DFT results

Task: estimate the PET-OMat-S (machine-learned potential) result for Pb₂Cu₂ScCa [No. 164].
Answer: lowest q = 0 optical phonon frequency ν_opt (minus sign if imaginary) 55.51 cm⁻¹

Task: estimate the HSE06 result for MnCr₂ [No. 63] (biaxially strained by +0.8% in the (010) plane).
Answer: density of electronic states g(E) within roughly 0.2 eV on either side of the Fermi level 0.689 states/eV per atom, E(ε) − E(0) 2.351 meV atom⁻¹ and average in-plane normal stress (+ tensile, − compressive) 4.335 GPa